{"formula": "amorphous SiO2 with 4.1 OH per nm²", "case": "Mo(C6H6)2 adsorbed on a full inhibitor layer of bis(dimethylamino)dimethylsilane (bound by SiMe2(NMe2)2 + H* → SiC4H12N* + C2H7N; 2.1 per nm²), less one molecule per cell,, 1.45 nm² cell", "xc": "HSE06-D3(BJ)//r2SCAN+rVV10", "remark": "not checked against measurements; a structure isn't fully relaxed; one patch of a glass that a learned potential made; the reference layer relaxed to a lower form; the slab has a lower form", "E_ads of the molecule (negative = bound) [eV]": -0.80}
{"formula": "amorphous Si₃N₄ film surface with NH₂ and NH site densities of 4.3 and 4.3 nm⁻², respectively", "case": "tetrakis(dimethylamido)hafnium adsorbed on a full inhibitor layer of CF3COOH (bound by CF3COOH + NH2* → C2O2F3* + NH3; 3.4 per nm²), less one molecule per cell,, cell footprint 1.16 nm²", "xc": "ωB97M-V//r2SCAN+rVV10", "remark": "not checked against measurements; one patch of a glass that a learned potential made; the slab has a lower form", "E_ads of the molecule (negative = bound) [eV]": -0.86}